DFT results

3C-SiC, antisite C on the Si sublattice, in its lowest form at each charge by HSE06 (remark: not checked against measurements) => relaxation volume (charge 0) -10.0 Å³, slope of the formation energy with tensile biaxial strain in the (001) plane (charge 0) 193 meV/%, slope of the formation energy with tensile strain under uniaxial stress along [110] (charge 0) 102 meV/%
gas-phase reaction V(OH)4 → V(OH)3 + OH by a collision-limit estimate on CCSD(T)//PBE0-D3(BJ) (remark: not checked against measurements; a large T1 diagnostic) => log10 of an upper bound on the high-pressure rate constant in s⁻¹ (200 °C) -23.7, log10 of an upper bound on the high-pressure rate constant in s⁻¹ (300 °C) -16.2, log10 of an upper bound on the high-pressure rate constant in s⁻¹ (400 °C) -11.0
isolated system of one neutral niobium atom and one neutral cesium atom, lowest electronic state found, relative to the separate atoms by scalar-relativistic PBE0 (remark: not checked against measurements) => interaction energy (2.4 Å apart) 0.302 eV, interaction energy (2.6 Å apart) -0.402 eV, interaction energy (2.8 Å apart) -0.686 eV
ZB AlN containing 16.7% magnesium and 8.33% tantalum (cation basis), stress-free, one quasi-random Al36Mg8Ta4N48 cell by HSE06 on r2SCAN+rVV10 geometries (remark: this method missed its lab check) => calculated band gap (counting any defect levels) 1.75 eV
low-density a-InGaZnO4 model with ρ = 5.24 g·cm⁻³, O atom (bonded to 2 In and 2 Zn; 3.51 Å from the defect) at interstitial H (charge -1; as a hydroxyl; nearest metals In at 2.6 Å, Zn at 2.6 Å, Ga at 3.0 Å, Ga at 3.0 Å and Ga at 3.1 Å) by LAK on r2SCAN geometries (remark: such values missed their lab check; a learned potential made the glass; metals trap two of the electrons, and in HSE06 such forms are almost never as stable as charge +1) => quadrupole coupling C_Q of ¹⁷O -1.65 MHz
H3PO4-mediated hydrolytic scission of the Si–O bond in aqueous Si(OH)3-OSn(OH)3 (a molecular model of tin silicate), 3 further explicit waters, etchant at 1 mol/L, associative path by PBE0-D3(BJ)/SMD//B3LYP-D4 (remark: this method missed its lab check; the metal has fewer neighbors than in many solids, so may react far more easily than its film; the metal may hold too few waters; forms with a further bridge, which can be much lower, were left out) => Gibbs energy barrier at 25 °C (largest rise from the reactants or any minimum reached first) 66.3 kJ/mol, log10 of the Eyring rate per bond in s⁻¹ (25 °C, 1 mol/L of etchant) 1.2
Cu(111) (one adatom), added Cu atom (originally bonded to 3 Cu) carrying 2 Cl and 1 py (py = pyridine), 1.37 nm² cell by r2SCAN+rVV10 (remark: a state may be metastable) => Bader charge of the Cu atom 0.56 e, total Bader charge of the ligands -1.11 e, outward displacement of the Cu atom 0.15 Å, length of the Cu atom's shortest bond to the surface 2.48 Å, number of the Cu atom's remaining bonds to the surface 3
In-Ga-Zn oxide (amorphous, 3:1:2 metal atomic ratio), O atom (bonded to 2 In and 2 Zn; 3.98 Å from the defect) at an O vacancy holding one H (charge +1; as H on metal; the missing O was bonded to 3 In; nearest metals In at 2.0 Å, In at 2.3 Å, In at 2.5 Å, Zn at 3.6 Å and In at 3.7 Å) by HSE06 on r2SCAN geometries (remark: such values missed their lab check; a learned potential made the glass) => quadrupole coupling C_Q of ¹⁷O -2.89 MHz
In-Ga-Zn oxide (amorphous, 3:2:1 metal atomic ratio), O atom (bonded to 3 In and 1 Ga; 3.30 Å from the defect) at an O vacancy (charge 0; the missing O was bonded to 2 In and 2 Ga; nearest metals In at 1.9 Å, Ga at 2.2 Å, In at 2.3 Å, Ga at 2.4 Å and In at 2.9 Å) by HSE06 on r2SCAN geometries (remark: such values missed their lab check; a learned potential made the glass) => quadrupole coupling C_Q of ¹⁷O 2.14 MHz
Ga2O3 in the amorphous phase, Ga atom (neighbours O at 1.82, 1.82, 1.89 and 1.92 Å; nearest metal Ga at 2.87 Å; 3.89 Å from the defect) at an O vacancy (charge +1; the missing O was bonded to 3 Ga; nearest metals Ga at 1.9 Å, Ga at 2.0 Å, Ga at 2.2 Å, Ga at 3.1 Å and Ga at 3.3 Å) by r2SCAN (remark: not checked against measurements; a learned potential made the glass; this method's Ga and In couplings were 30 to 70% too small in two measured radicals; the isotropic part lacks core polarization; this form is never the stable one in HSE06) => isotropic ⁶⁹Ga hyperfine coupling 77.5 MHz, principal ⁶⁹Ga hyperfine value (smallest in size) 75.0 MHz, principal ⁶⁹Ga hyperfine value (middle in size) 75.5 MHz, principal ⁶⁹Ga hyperfine value (largest in size) 81.9 MHz
SiMe3Cl adsorbed on hydroxylated monoclinic ZrO2(-111), with 4.5 bridging OH per nm², coverage 0.75 per nm², reacted: split into SiC3H9 (on O) and Cl (on Zr), 1 Si-Cl bond opened by HSE06-D3//r2SCAN+rVV10 (remark: not checked against measurements; other products may be lower) => reactive adsorption energy from the gas (negative if exothermic) -2.18 eV
In-Ga-Zn oxide (amorphous, 1:4:1 metal atomic ratio), Zn atom (neighbours O at 1.94, 1.95, 2.26 and 2.36 Å; H at 1.58 Å; nearest metal Ga at 2.92 Å; 1.58 Å from the defect) at interstitial H (charge -1; as H on metal; nearest metals Zn at 1.6 Å, Ga at 1.8 Å, Ga at 2.7 Å, Ga at 3.4 Å and Ga at 3.4 Å) by r2SCAN (remark: such values missed their lab check; a learned potential made the glass; usually not the lowest form at this charge) => quadrupole coupling C_Q of ⁶⁷Zn 28.0 MHz, field-gradient asymmetry η 0.66
AlIr in No. 221, unsupported Ø 1.53 nm nanowire with [110] axial orientation, made, 58 atoms per repeat, as Al29Ir29, 300 K, current along the wire by PBEsol + non-self-consistent spin-orbit coupling on rescaled r2SCAN geometries (remark: not checked against measurements; functionals differ widely on its moments; its moments gain little, and may vanish with more k-points; the k-mesh may miscount a channel) => ballistic conductance (Fermi level shifted by -0.2 eV) 9.55 G₀, ballistic conductance (Fermi level shifted by -0.1 eV) 9.65 G₀, ballistic conductance (Fermi level shifted by +0.1 eV) 8.58 G₀, ballistic conductance (Fermi level shifted by +0.2 eV) 6.89 G₀
N–Si bond cleavage in adsorbed SiN on Ru(0001), leaving N* and Si* by rev-vdW-DF2 => N-Si distance in the transition state (breaking bond) 2.33 Å, magnitude of the transition state's imaginary frequency (rigid slab) 162 cm-1, net Bader charge on the adsorbate in the transition state -0.36 e, zero-point correction to the forward barrier -0.01 eV
A15 V3As, r2SCAN structure by r2SCAN + Boltzmann transport with a constant mean free path (remark: this method missed its lab check) => ordinary weak-field Hall coefficient at 295 K (negative if electron-like) 7.28 ×10⁻¹⁰ m³/C
an extra Ru atom in porous organosilicate glass (SiCOH) with two methyl groups to three Si, charge -1, mean over cells' lowest sites by r2SCAN (remark: this method missed its lab check; the glass is a bond-switching model) => distance from Ru to its nearest atom 1.57 Å
alpha-Al2O3 in R-3c, Mg on Al's site next to interstitial H, charge +1, spin 1/2, about C1 symmetry, nucleus: O with 4 Al at 1.87 to 2.03 Å, 2.46 Å from the atom with the most spin by DD-PBE0 on HSE06 geometries (remark: this charge is never the stable one) => isotropic ¹⁷O hyperfine coupling a -20.7 MHz, axial ¹⁷O hyperfine coupling b (A∥ = a + 2b) -19.4 MHz, quadrupole coupling eQVzz/h of ¹⁷O -1.01 MHz, net spin on the atom (in its Voronoi cell) 0.107 electrons
rock-salt TaC in Fm-3m, Sn on Ta's site by r2SCAN (remark: not checked against measurements) => isotropic principal value of the elastic dipole (positive if it expands the crystal) 8.9 eV
a-SiO2 with a surface OH coverage of 4.1 per nm², reaction CF3C2H4SH → C3H4F3S* + H* (by S-H scission, opening one of the surface's Si-O bonds), 1.45 nm² cell by ωB97M-V//r2SCAN+rVV10 with a CCSD(T) cluster correction (remark: r2SCAN+rVV10 missed its lab check on barriers; a lower path may exist; one patch of a glass that a learned potential made; the slab has a lower form) => transition-state energy (relative to the separated reactants) 1.04 eV
(111)-oriented bixbyite In2O3 with a bare surface, Cl atom (bonded to 2 In of the surface) of the adsorbed product of the step HfCl4 → HfCl3* + Cl*, coverage 0.56 per nm² by PBEsol ΔSCF on r2SCAN+rVV10 geometries (remark: its lab check passed, but had no case like this; the product may have lower forms) => core-level Cl 2p3/2 binding energy (from the vacuum level of the adsorbate-free surface, calibrated to one measured line) 203.56 eV
one Sn atom on free-standing monolayer 1T-PtSe2 with two Se vacancies, one in each face and as close as they can be, where it lands by r2SCAN+rVV10 => Bader charge of Sn 0.73 e, Hirshfeld moment of Sn 0.00 μB, net spin moment 0 μB, shortest Sn-Pt distance 2.67 Å
amorphous ternary oxide containing indium and gallium in a mole ratio of 2 to 1, O atom (bonded to 2 In and 2 Ga; 3.85 Å from the defect) at interstitial H (charge -1; as H on metal; nearest metals In at 1.8 Å, In at 2.2 Å, Ga at 2.3 Å, In at 2.6 Å and Ga at 3.5 Å) by HSE06 on r2SCAN geometries (remark: such values missed their lab check; a learned potential made the glass; usually not the lowest form at this charge) => quadrupole coupling C_Q of ¹⁷O -3.18 MHz
the gas-phase reaction Al(OSiMe3)3 → Al(OSiMe3)2 + OSiMe3 by r2SCAN-D4//PBE0-D3(BJ) (remark: not checked against measurements) => bond dissociation enthalpy at 298 K 534.5 kJ/mol
CH2NCH2* → CH2N* + CH2* on Si-terminated PtSi(011) (lattice parameters b < a < c) by harmonic transition-state theory on r2SCAN+rVV10//rev-vdW-DF2 (remark: the same calculation in rev-vdW-DF2 missed its lab check on barriers) => log10 of the forward rate constant in s⁻¹ (200 °C) 4.2, log10 of the forward rate constant in s⁻¹ (300 °C) 5.8, log10 of the forward rate constant in s⁻¹ (400 °C) 7.0, log10 of the backward rate constant in s⁻¹ (300 °C, per site at unit coverages) 3.9